Task: estimate the rev-vdW-DF2 result for one adsorbed Bi atom on the bare (110) surface of InP (before reaction with the surface) (remark: the same calculation in r2SCAN+rVV10 missed its lab check).
Answer: adatom binding energy Eb, free-atom reference (positive = bound) 2.11 eV

Task: estimate the HSE06 on r²SCAN geometries result for an excess W atom in non-crystalline GeS₂ (total charge 0, sample mean over the set of cells) (remark: not checked against measurements; a learned potential made the glass; a saddle is unconfirmed; the guest binds to a flaw of the glass in some cells; a lower path may be missing).
Answer: migration barrier over 10 Å from the lowest-energy site 4.93 eV

Task: estimate the PBEsol on r²SCAN geometries result for an excess Ga atom in non-crystalline W₃₆Si₁₄N₅₀ (relaxed from the largest voids, site-averaged) (remark: not checked against measurements; a learned potential made the glass; the glass settled further at some sites).
Answer: insertion energy relative to bulk Ga 0.42 eV

Q: What does PBEsol on r²SCAN geometries give for a Ti vacancy (in the electrode's outer plane that the polarization points towards; nearest its centre are Zr at 0.2 Å, N at 2.1 Å and N at 2.2 Å) in a stack of Hf₀.₅Zr₀.₅O₂ (orthorhombic) between TiN(111) contacts (remark: atoms' shifts narrowly missed their lab check; one small model of the interface; atoms move off their sites; the stack's own moments are left out)?
A: The initial-state ΔBE(Ti 2p) due to the defect (single atom, 2nd highest ΔBE of 3 site types 2.9 Å from defect center) is -0.02 eV, the defect-induced Ti 2p BE shift without final-state effects (one atom 2.9 Å from the defect center, maximum signed value of the 3 site types there) is 0.07 eV, the initial-state Ti 2p binding energy shift due to the defect, for a single atom 3.0 Å from the defect centre is -0.10 eV, the initial-state Ti 2p BE shift due to the defect for the atom with the 3rd highest of 3 distinct values 3.1 Å from its center is -0.26 eV, the initial-state Ti 2p core-level binding-energy shift from the defect, 2-atom mean at 3.1 Å from the defect's centre, sort ranked 2nd highest in value of 3 there is -0.03 eV and the defect-induced Ti 2p BE shift without final-state effects (one atom 3.1 Å from the defect center, maximum signed value of the 3 site types there) is 0.44 eV.

Task: estimate the r²SCAN+rVV10 result for lone Pb adatom on a suspended 1T-PtSe₂ sheet, one layer thick, with a single Pt vacancy (remark: this method missed its lab check; the atom pulls one of the sheet's from its place).
Answer: transition-state energy for penetration relative to the free atom -2.59 eV, energy relative to bulk Pb at the transition state for passing through 0.51 eV and relative energy of the pass-through transition state (zero: adatom on pristine sheet) -1.05 eV

Task: estimate the optB88-vdW//rev-vdW-DF2 result for the reaction Pt(CH3)2(cod)(g) + 10 HCOOH(g) → Pt(s) + 20 CO(g) + 19 H2(g) (cod: 1,5-cyclooctadiene) (remark: this method missed its lab check, putting depositions too far uphill).
Answer: ΔE_elec of reaction 23.71 eV, thermodynamic driving force as ΔG of reaction at 200 °C, each gas at 1 bar 0.47 eV, thermodynamic driving force as ΔG of reaction at 300 °C, each gas at 1 bar -3.37 eV and thermodynamic driving force as ΔG of reaction at 400 °C, each gas at 1 bar -7.25 eV

Q: What does harmonic transition-state theory on rev-vdW-DF2 give for the reaction Al(iPr-amd)Cl* → Al(iPr-amd)* + Cl* on Al-terminated NiAl(100) (iPr-amd: N,N'-diisopropylacetamidinate) (remark: this method missed its lab check on barriers)?
A: The log10 of the rate constant of the forward reaction in s⁻¹ at 200 °C is 5.1, the log10 of the rate constant of the forward reaction in s⁻¹ at 300 °C is 6.4, the log10 of the rate constant of the forward reaction in s⁻¹ at 400 °C is 7.3 and the log10 of the reverse rate coefficient in s⁻¹ per surface site at 300 °C, for unit coverages of the reacting species is 6.4.

Task: estimate the HISS result for H_i in amorphous InGaZnO₄ with a low mass density of 5.24 g/cm³ (32 electron-trapping sites sampled, Fermi level at the CBM) (remark: a learned potential made the glass).
Answer: fraction of sites where charge state -1 has the lowest formation energy 28 %

Task: estimate the HSE06 result for (Y, V) co-doped monoclinic HfO₂ (P21/c) with 6.25% Y and 6.25% V on the cation sites (stress-free, Hf₂₈Y₂V₂O₆₄ SQS supercell, one configuration) (remark: not checked against measurements).
Answer: average high-frequency dielectric constant ε∞ 4.37

Task: estimate the rev-vdW-DF2//r²SCAN+rVV10 result for the etch step *TaCl2 + *Cl → TaCl3(g) (the Ta is an adatom, and takes Cl from the terrace) on Ta(110) with a terrace Cl coverage of 0.8 nm⁻² (in-plane supercell area: 1.23 nm2) (remark: not checked against measurements).
Answer: overall reaction energy to the desorbed products 5.31 eV, reaction energy, final state the adsorbed product in its most stable form found 0.23 eV and desorption energy of the gas-phase product from its most stable adsorbed configuration found 5.08 eV

Task: estimate the r2SCAN result for substitutional Zn on the C site in molybdenum monocarbide (P6̄m2) (remark: not checked against measurements).
Answer: Zn impurity formation energy, referenced to bulk Zn and diamond 5.81 eV

Q: What does LDA on PBEsol geometries give for randomly placed F atoms on Co sites in CoSi2 (Fm-3m) (5.8 per 100 lattice sites, or 17% of the Co sites) (remark: many defects may have changed form on relaxing; not fully relaxed)?
A: The Fermi-level DOS per atom is 0.23 states/(eV atom).